With r2SCAN, we obtain for an O atom (bonded to 3 Ga; 3.52 Å from the defect) at an O vacancy holding one H (charge +1; as H on metal; the missing O was bonded to 3 Ga; nearest metals Ga at 1.7 Å, Ga at 2.1 Å, Ga at 3.0 Å, Ga at 3.0 Å and Zn at 3.1 Å) in amorphous Ga-Zn oxide (Ga:Zn = 2:1) (remark: such values missed their lab check; a learned potential made the glass) a ¹⁷O quadrupole coupling C_Q (eQV_zz/h) of 5.32 MHz and an electric-field-gradient (EFG) asymmetry η of 0.11.

With LAK on r²SCAN geometries, we obtain for an O atom (bonded to 4 Zn; 2.61 Å from the defect) at an O vacancy holding two H (charge +2; as one H on metal and a hydroxyl; the missing O was bonded to 1 In and 3 Zn; nearest metals Zn at 1.9 Å, Zn at 2.0 Å, In at 2.2 Å, Zn at 2.2 Å and Zn at 2.8 Å) in a-InZnO (In:Zn = 1:2) (remark: such values missed their lab check; a learned potential made the glass) a ¹⁷O quadrupole coupling C_Q (eQV_zz/h) of -2.43 MHz.